Computed values

Ag on the In site in cubic In₂O₃ (charge -1, spin 1/2, on the In site with 6 O at a mean 2.19 Å, about C2 symmetry, nucleus: In with 6 O at 2.15 to 2.23 Å, 3.34 Å from the atom with the most spin, mean of 2 alike) was studied in PBEsol on HSE06 geometries, where its NQCC of ¹¹⁵In equals -99.8 MHz and its Voronoi atomic spin population ρ equals -0.001 electrons.